Relaxed structures from a DFT study of interstitial O at the Sb core of the 90° Shockley partial in GaSb (F-43m)

They can include metastable forms and reference structures, such as a clean host or a free molecule. Learned potentials proposed many of the starting structures, and made any amorphous part.

The defect in the dipole's cell (Ga288OSb288, charge -2), relaxed in r2SCAN:
577
Lattice="21.2393 -21.3152 0.0118 23.7565 21.3152 -0.032 0 0 17.3492" pbc="T T T"
Sb 22.137 -18.213 0.018
Ga 24.606 -17.318 0.017
Sb 24.491 -14.664 0.012
Sb 16.997 -14.637 0.016
Ga 19.498 -13.746 0.02
Ga 26.954 -13.735 0.005
Sb 11.88 -11.112 0.023
Sb 19.452 -11.085 0.014
Sb 26.906 -11.1 0.003
Ga 21.958 -10.206 0.01
Sb 29.382 -7.614 -0.005
Sb 21.978 -7.548 0.01
Ga 31.872 -6.804 0.019
Ga 24.482 -6.66 0.005
Ga 9.305 -6.626 0.021
Ga 16.98 -6.649 0.004
Sb 31.906 -4.195 0.02
Sb 9.215 -3.961 0.024
Sb 17.099 -3.988 -0.001
Sb 24.588 -4.003 0.005
Sb 39.174 -4.036 0.031
Ga 4.152 -3.106 0.022
Ga 19.649 -3.109 0.004
Ga 27.09 -3.102 -0.004
Sb 19.998 -0.461 0.004
Sb 41.316 -0.462 0.011
Ga 1.25 0.444 0.043
Ga 22.511 0.455 -0.01
Sb 22.848 3.103 0.001
Sb 15.521 3.235 0.003
Ga 25.376 4.002 -0.002
Ga 17.997 4.061 0.003
Sb 33.095 6.582 -0.004
Sb 18.068 6.695 0.003
Sb 25.502 6.662 -0.001
Ga 28.028 7.538 0.001
Ga 35.639 7.503 -0.002
Ga 20.552 7.575 -0.003
Sb 20.573 10.222 -0.001
Sb 28.065 10.204 -0.001
Ga 15.607 11.072 0.017
Ga 23.062 11.113 -0.007
Ga 30.584 11.088 0.009
Sb 15.571 13.709 0.05
Sb 23.022 13.768 -0.009
Sb 30.557 13.759 -0.003
Ga 18.032 14.636 0.003
Ga 25.515 14.655 -0.01
Sb 25.414 17.311 -0.014
Ga 20.387 18.199 -0.005
Ga 34.35 -3.26 0.076
Sb 3.79 -0.45 0.106
Ga 8.607 0.427 0.083
Ga 38.784 0.403 0.125
Ga 14.945 0.677 0.346
Ga 12.66 0.665 1.346
Sb 13.226 -3.865 2.008
Sb 11.884 3.157 2.028
Sb 30.635 -11.095 2.145
Ga 13.172 -6.555 2.099
Ga 15.853 -3.048 2.147
Sb 30.899 -0.578 2.138
Sb 37.314 -0.452 2.149
Ga 26.205 0.455 2.142
O 35.749 2.804 2.113
Ga 7.042 4.054 2.127
Ga 14.293 4.151 2.136
Ga 9.426 7.595 2.099
Sb 18.419 -18.196 2.188
Ga 20.896 -17.301 2.191
Sb 20.765 -14.646 2.183
Sb 28.2 -14.623 2.157
Ga 15.676 -13.789 2.186
Ga 23.252 -13.763 2.179
Sb 15.665 -11.104 2.175
Sb 23.198 -11.109 2.176
Ga 33.14 -10.282 2.163
Ga 10.624 -10.174 2.194
Ga 18.184 -10.204 2.185
Ga 25.684 -10.217 2.176
Sb 33.126 -7.663 2.168
Sb 25.692 -7.57 2.175
Sb 10.635 -7.474 2.183
Sb 18.211 -7.533 2.192
Ga 20.737 -6.657 2.183
Ga 28.181 -6.703 2.164
Ga 35.569 -6.696 2.223
Sb 28.247 -4.058 2.164
Sb 5.46 -3.971 2.2
Sb 20.853 -3.996 2.191
Ga 30.735 -3.224 2.163
Ga 23.378 -3.097 2.177
Ga 7.967 -3.024 2.236
Ga 38.002 -3.002 2.185
Sb 16.407 -0.433 2.247
Sb 23.671 -0.445 2.183
Ga 18.896 0.447 2.206
Ga 42.541 0.461 2.154
Sb 33.815 2.836 2.225
Sb 4.609 3.098 2.176
Sb 19.147 3.103 2.174
Sb 26.614 3.098 2.166
Ga 37.216 3.891 2.159
Ga 21.642 4.004 2.173
Ga 29.188 3.957 2.163
Sb 29.291 6.632 2.167
Sb 36.915 6.575 2.162
Sb 21.764 6.661 2.167
Sb 14.357 6.761 2.168
Ga 31.843 7.479 2.188
Ga 16.85 7.574 2.172
Ga 24.264 7.562 2.167
Sb 16.855 10.206 2.177
Sb 24.305 10.221 2.165
Sb 31.872 10.182 2.173
Ga 19.33 11.106 2.167
Ga 26.812 11.113 2.165
Sb 19.286 13.751 2.164
Sb 26.789 13.776 2.163
Ga 21.762 14.646 2.161
Ga 29.297 14.679 2.168
Sb 21.654 17.295 2.154
Ga 24.124 18.193 2.152
Sb 23.801 20.852 2.164
Sb 35.575 -4.056 2.263
Ga 5.097 0.454 2.259
Sb 7.687 -0.36 2.422
Ga 33.401 0.228 2.384
Sb 12.67 -0.382 3.876
Ga 38.811 0.421 4.126
Ga 12.079 -2.977 4.231
Ga 10.68 4.11 4.228
Sb 24.492 -14.659 4.349
Sb 17.004 -14.643 4.348
Ga 19.503 -13.751 4.35
Ga 26.968 -13.769 4.341
Sb 19.458 -11.093 4.348
Sb 26.911 -11.125 4.339
Ga 29.392 -10.253 4.321
Ga 14.396 -10.168 4.332
Ga 21.962 -10.212 4.346
Sb 21.984 -7.556 4.346
Sb 29.379 -7.624 4.33
Sb 14.408 -7.472 4.307
Ga 31.879 -6.846 4.326
Ga 24.484 -6.66 4.344
Sb 31.874 -4.237 4.314
Sb 24.59 -4.006 4.343
Sb 39.205 -4.032 4.319
Ga 27.093 -3.12 4.336
Sb 27.328 -0.465 4.342
Sb 41.345 -0.454 4.31
Ga 29.82 0.4 4.306
Ga 1.262 0.454 4.343
Sb 15.44 3.101 4.279
Sb 22.857 3.106 4.343
Sb 8.215 3.227 4.33
Ga 17.925 3.987 4.337
Ga 25.385 4.008 4.335
Ga 40.924 4.016 4.347
Sb 18.039 6.642 4.336
Sb 10.665 6.738 4.253
Sb 25.513 6.672 4.333
Ga 20.527 7.541 4.335
Ga 35.646 7.495 4.335
Ga 13.138 7.603 4.337
Ga 28.04 7.56 4.33
Sb 13.128 10.223 4.341
Sb 20.56 10.194 4.33
Sb 28.089 10.233 4.33
Ga 15.617 11.077 4.341
Ga 23.048 11.096 4.334
Ga 30.615 11.136 4.33
Sb 15.589 13.708 4.348
Sb 23.011 13.751 4.329
Sb 30.622 13.827 4.328
Ga 18.047 14.64 4.331
Ga 25.502 14.641 4.329
Sb 25.391 17.296 4.324
Ga 20.415 18.205 4.324
Sb 22.148 -18.206 4.361
Ga 24.618 -17.309 4.359
Sb 11.882 -11.117 4.356
Ga 16.953 -6.611 4.359
Ga 9.389 -6.504 4.36
Sb 17.038 -3.939 4.37
Sb 9.415 -3.793 4.364
Ga 4.119 -3.119 4.356
Ga 19.61 -3.088 4.358
Sb 3.771 -0.459 4.361
Sb 19.958 -0.439 4.438
Ga 15.154 0.429 4.396
Ga 22.497 0.457 4.385
Sb 30.385 3.03 4.371
Sb 38.462 3.08 4.36
Sb 33.1 6.573 4.39
Ga 34.293 -3.287 4.459
Ga 33.005 3.874 4.518
Ga 8.798 0.66 4.698
Sb 33.821 -0.702 4.922
Ga 11.079 0.652 5.701
Sb 31.207 -0.672 6.276
Sb 37.768 -0.468 6.385
Sb 11.828 3.141 6.374
Ga 9.437 7.579 6.442
Sb 18.424 -18.202 6.546
Ga 20.903 -17.303 6.541
Sb 20.76 -14.647 6.525
Sb 28.199 -14.613 6.525
Ga 23.251 -13.763 6.522
Ga 15.721 -13.748 6.51
Sb 15.68 -11.076 6.499
Sb 23.2 -11.107 6.518
Sb 30.639 -11.101 6.487
Ga 10.626 -10.174 6.523
Ga 18.199 -10.198 6.514
Ga 25.688 -10.215 6.506
Ga 33.125 -10.242 6.517
Sb 25.702 -7.566 6.511
Sb 33.117 -7.619 6.52
Sb 10.633 -7.477 6.526
Sb 18.227 -7.536 6.51
Ga 35.607 -6.784 6.545
Ga 20.749 -6.658 6.514
Ga 28.196 -6.704 6.502
Ga 13.168 -6.558 6.497
Sb 28.262 -4.062 6.505
Sb 5.432 -4.007 6.515
Sb 20.867 -4.001 6.512
Sb 13.214 -3.866 6.487
Ga 30.757 -3.265 6.469
Ga 7.925 -3.053 6.512
Ga 23.392 -3.102 6.516
Ga 37.978 -3.137 6.482
Sb 23.717 -0.453 6.535
Ga 26.218 0.471 6.527
Ga 42.565 0.458 6.469
Sb 4.609 3.112 6.52
Sb 19.122 3.094 6.513
Sb 26.595 3.115 6.518
Ga 14.31 4.008 6.465
Ga 21.633 3.993 6.509
Ga 29.146 3.993 6.511
Ga 37.098 3.978 6.497
Ga 7.053 4.067 6.527
Sb 36.969 6.648 6.502
Sb 14.337 6.657 6.485
Sb 21.756 6.654 6.506
Sb 29.283 6.66 6.505
Ga 16.819 7.542 6.498
Ga 24.262 7.548 6.503
Ga 31.825 7.538 6.523
Sb 16.842 10.184 6.505
Sb 24.301 10.208 6.502
Sb 31.861 10.22 6.509
Ga 19.325 11.08 6.496
Ga 26.808 11.094 6.501
Sb 19.293 13.725 6.485
Sb 26.776 13.755 6.497
Ga 21.764 14.646 6.498
Ga 29.282 14.649 6.492
Sb 21.667 17.299 6.491
Ga 24.138 18.202 6.499
Sb 23.855 20.868 6.504
Sb 35.579 -4.16 6.573
Ga 15.805 -3.006 6.563
Sb 7.344 -0.437 6.619
Ga 4.866 0.449 6.569
Ga 18.662 0.454 6.599
Sb 34.566 3.042 6.595
Sb 16.062 -0.346 6.748
Ga 35.305 0.457 6.787
Sb 11.075 -0.414 8.208
Sb 14.444 -7.519 8.644
Sb 39.21 -4.084 8.637
Ga 11.71 -3.007 8.557
Sb 27.536 -0.457 8.61
Sb 41.4 -0.463 8.649
Ga 30.123 0.434 8.558
Ga 38.898 0.411 8.582
Sb 30.482 3.079 8.629
Ga 10.696 4.09 8.561
Sb 10.655 6.716 8.61
Ga 13.138 7.563 8.648
Sb 22.153 -18.208 8.71
Ga 24.62 -17.307 8.701
Sb 24.504 -14.651 8.69
Sb 16.985 -14.643 8.69
Ga 19.493 -13.754 8.693
Ga 26.967 -13.715 8.682
Sb 11.886 -11.103 8.695
Sb 19.45 -11.09 8.689
Sb 26.929 -11.074 8.678
Ga 14.409 -10.198 8.671
Ga 21.959 -10.206 8.686
Ga 29.42 -10.203 8.655
Sb 29.433 -7.56 8.67
Sb 21.986 -7.545 8.687
Ga 24.494 -6.654 8.682
Ga 31.928 -6.7 8.685
Ga 9.304 -6.624 8.695
Ga 16.981 -6.647 8.682
Sb 31.971 -4.054 8.682
Sb 9.213 -3.96 8.699
Sb 17.1 -3.986 8.677
Sb 24.612 -3.994 8.684
Ga 4.154 -3.108 8.702
Ga 19.649 -3.106 8.686
Ga 27.127 -3.1 8.674
Sb 20.004 -0.458 8.691
Ga 1.269 0.449 8.741
Ga 22.52 0.458 8.69
Sb 8.282 3.106 8.663
Sb 22.847 3.107 8.685
Sb 38.365 3.051 8.679
Sb 15.518 3.233 8.676
Ga 33.099 3.904 8.697
Ga 25.375 4.006 8.69
Ga 40.861 4.009 8.671
Ga 17.991 4.067 8.675
Sb 33.107 6.599 8.674
Sb 18.065 6.7 8.672
Sb 25.502 6.665 8.679
Ga 28.03 7.537 8.682
Ga 35.641 7.514 8.665
Ga 20.549 7.579 8.672
Sb 13.13 10.189 8.655
Sb 20.571 10.225 8.672
Sb 28.065 10.204 8.676
Ga 15.617 11.048 8.68
Ga 23.061 11.113 8.67
Ga 30.582 11.093 8.683
Sb 15.592 13.677 8.703
Sb 23.022 13.766 8.668
Sb 30.555 13.763 8.671
Ga 18.057 14.592 8.653
Ga 25.516 14.654 8.668
Sb 25.415 17.31 8.668
Ga 20.41 18.187 8.658
Ga 34.478 -3.269 8.79
Sb 3.802 -0.45 8.795
Ga 8.605 0.426 8.761
Ga 14.94 0.677 9.021
Sb 35.013 -0.684 9.215
Ga 12.656 0.665 10.021
Sb 37.589 -0.647 10.621
Sb 13.225 -3.863 10.682
Sb 11.883 3.156 10.702
Sb 28.201 -14.621 10.833
Sb 15.656 -11.111 10.85
Sb 30.632 -11.094 10.821
Ga 33.13 -10.277 10.833
Ga 25.697 -10.198 10.85
Sb 33.114 -7.655 10.84
Sb 25.722 -7.547 10.848
Ga 28.217 -6.662 10.838
Ga 13.172 -6.552 10.773
Sb 28.317 -4.007 10.843
Ga 38.012 -3.256 10.828
Ga 15.851 -3.046 10.822
Sb 31.102 -0.483 10.814
Sb 23.747 -0.443 10.849
Ga 26.32 0.449 10.817
Ga 42.519 0.463 10.841
Sb 19.139 3.11 10.848
Sb 26.649 3.101 10.837
Ga 36.947 3.848 10.833
Ga 29.234 3.941 10.847
Ga 21.632 4.012 10.849
Ga 7.051 4.056 10.802
Ga 14.292 4.149 10.809
Sb 29.306 6.625 10.839
Sb 36.895 6.562 10.831
Sb 21.759 6.669 10.844
Sb 14.358 6.757 10.841
Ga 9.426 7.595 10.774
Ga 16.851 7.569 10.846
Ga 24.262 7.565 10.844
Sb 24.302 10.224 10.843
Sb 31.872 10.194 10.845
Ga 19.33 11.103 10.844
Ga 26.81 11.113 10.841
Sb 19.285 13.748 10.844
Sb 26.787 13.776 10.841
Ga 21.761 14.642 10.838
Ga 29.296 14.678 10.845
Sb 21.649 17.293 10.833
Ga 24.12 18.193 10.832
Sb 23.786 20.853 10.85
Sb 18.4 -18.198 10.864
Ga 20.889 -17.297 10.868
Sb 20.764 -14.643 10.858
Ga 15.666 -13.802 10.858
Ga 23.255 -13.756 10.854
Sb 23.209 -11.099 10.85
Ga 10.627 -10.169 10.868
Ga 18.179 -10.21 10.86
Sb 10.635 -7.47 10.857
Sb 18.213 -7.536 10.866
Ga 35.598 -6.832 10.908
Ga 20.741 -6.656 10.858
Sb 5.46 -3.972 10.879
Sb 20.867 -3.993 10.865
Ga 23.397 -3.091 10.852
Ga 30.82 -3.141 10.86
Ga 7.967 -3.025 10.913
Sb 16.403 -0.431 10.921
Ga 5.102 0.453 10.946
Ga 18.888 0.454 10.881
Sb 34.294 3.014 10.917
Sb 4.623 3.098 10.853
Ga 31.85 7.497 10.863
Sb 16.857 10.199 10.852
Sb 35.584 -4.215 10.964
Sb 7.69 -0.361 11.103
Ga 33.585 0.434 11.104
Sb 12.668 -0.381 12.55
Ga 12.078 -2.977 12.906
Sb 41.234 -0.461 12.949
Ga 38.646 0.428 12.946
Ga 10.682 4.107 12.903
Sb 10.664 6.734 12.926
Sb 22.159 -18.207 13.025
Ga 24.628 -17.305 13.028
Sb 16.978 -14.661 13.023
Sb 24.494 -14.655 13.023
Ga 19.488 -13.768 13.024
Ga 26.97 -13.762 13.015
Sb 11.887 -11.111 13.029
Sb 19.451 -11.104 13.021
Sb 26.916 -11.115 13.013
Ga 14.398 -10.163 13.007
Ga 21.959 -10.216 13.018
Ga 29.397 -10.238 12.996
Sb 21.991 -7.556 13.017
Sb 29.39 -7.604 13.007
Sb 14.41 -7.468 12.981
Ga 31.886 -6.807 13.006
Ga 24.494 -6.654 13.014
Ga 16.955 -6.609 13.031
Ga 9.39 -6.505 13.036
Sb 31.911 -4.191 13.013
Sb 39.198 -4.051 13.045
Sb 24.618 -3.998 13.013
Sb 17.04 -3.936 13.041
Sb 9.416 -3.795 13.04
Ga 4.115 -3.12 13.034
Ga 19.612 -3.084 13.025
Ga 27.126 -3.097 13.012
Sb 3.758 -0.461 13.04
Sb 27.46 -0.453 13.024
Ga 1.243 0.45 13.031
Ga 22.517 0.455 13.031
Sb 30.459 3.037 13.047
Sb 15.437 3.102 12.955
Sb 22.857 3.106 13.005
Sb 38.319 3.083 12.999
Sb 8.219 3.225 13.006
Ga 17.921 3.992 13.013
Ga 25.385 4.004 12.995
Ga 40.846 3.99 12.99
Sb 18.036 6.646 13.015
Sb 25.516 6.669 13.002
Ga 20.523 7.548 13.013
Ga 35.641 7.502 13.01
Ga 13.136 7.6 13.008
Ga 28.046 7.553 12.999
Sb 13.125 10.218 13.008
Sb 20.554 10.201 13.014
Sb 28.09 10.228 13.001
Ga 15.623 11.04 13.03
Ga 23.044 11.099 13.012
Ga 30.614 11.138 13.005
Sb 23.006 13.754 13.011
Sb 30.622 13.827 13.003
Ga 18.045 14.618 13.022
Ga 25.498 14.641 13.006
Sb 25.386 17.297 13.003
Ga 20.4 18.202 12.999
Ga 34.353 -3.273 13.109
Sb 19.971 -0.437 13.097
Ga 15.15 0.43 13.07
Ga 30.015 0.379 13.076
Ga 33.075 3.896 13.111
Sb 33.102 6.591 13.059
Sb 15.599 13.662 13.058
Ga 8.803 0.658 13.375
Sb 33.955 -0.683 13.455
Ga 11.081 0.652 14.378
Sb 11.829 3.141 15.052
Ga 14.311 4.01 15.141
Ga 9.435 7.573 15.114
Sb 18.415 -18.207 15.174
Ga 20.897 -17.31 15.185
Sb 20.753 -14.652 15.197
Sb 28.196 -14.617 15.198
Ga 23.246 -13.766 15.193
Ga 15.719 -13.746 15.193
Sb 15.68 -11.075 15.173
Sb 23.198 -11.108 15.19
Sb 30.634 -11.109 15.158
Ga 33.121 -10.253 15.184
Ga 10.627 -10.176 15.199
Ga 18.199 -10.198 15.187
Ga 25.687 -10.212 15.179
Sb 25.703 -7.561 15.184
Sb 33.103 -7.635 15.192
Sb 10.635 -7.479 15.201
Sb 18.228 -7.536 15.181
Ga 35.588 -6.79 15.228
Ga 20.75 -6.659 15.183
Ga 28.196 -6.685 15.178
Ga 13.169 -6.558 15.172
Sb 5.433 -4.009 15.189
Sb 20.868 -4.001 15.177
Sb 28.277 -4.038 15.186
Sb 13.215 -3.865 15.161
Ga 30.782 -3.244 15.189
Ga 37.941 -3.156 15.21
Ga 7.926 -3.054 15.187
Ga 23.393 -3.104 15.176
Ga 15.807 -3.006 15.234
Sb 31.346 -0.659 15.156
Sb 23.719 -0.455 15.183
Sb 37.703 -0.492 15.217
Ga 4.868 0.448 15.239
Ga 42.459 0.443 15.158
Ga 26.222 0.462 15.162
Sb 4.61 3.11 15.19
Sb 19.123 3.094 15.184
Sb 26.593 3.108 15.17
Sb 34.548 3.053 15.249
Ga 21.634 3.99 15.175
Ga 29.143 3.989 15.154
Ga 37.073 3.99 15.218
Ga 7.053 4.064 15.2
Sb 14.336 6.658 15.159
Sb 21.757 6.653 15.177
Sb 29.282 6.656 15.177
Sb 36.966 6.656 15.177
Ga 16.82 7.539 15.184
Ga 24.264 7.545 15.173
Ga 31.823 7.539 15.196
Sb 16.842 10.18 15.202
Sb 24.302 10.206 15.174
Sb 31.861 10.22 15.182
Ga 19.319 11.09 15.183
Ga 26.809 11.091 15.172
Sb 19.28 13.739 15.19
Sb 26.777 13.753 15.169
Ga 29.282 14.647 15.167
Ga 21.753 14.654 15.177
Sb 21.649 17.31 15.176
Ga 24.123 18.206 15.172
Sb 23.786 20.865 15.168
Sb 35.543 -4.17 15.264
Sb 7.346 -0.438 15.292
Ga 18.666 0.453 15.261
Sb 16.064 -0.346 15.418
Ga 35.262 0.473 15.398
Sb 11.078 -0.414 16.884
Ga 11.712 -3.008 17.232
Ga 29.97 0.379 17.212
Ga 10.694 4.09 17.237
Ga 14.406 -10.204 17.347
Ga 29.393 -10.244 17.327
Sb 14.443 -7.523 17.318
Sb 33.9 -0.683 17.306
Sb 27.41 -0.457 17.315
Sb 30.379 3.039 17.299
Sb 8.279 3.106 17.338
Sb 38.473 3.071 17.315
Ga 32.965 3.885 17.275
Ga 40.927 4.019 17.313
Sb 10.655 6.717 17.284
Ga 13.138 7.564 17.322
Sb 13.128 10.19 17.327
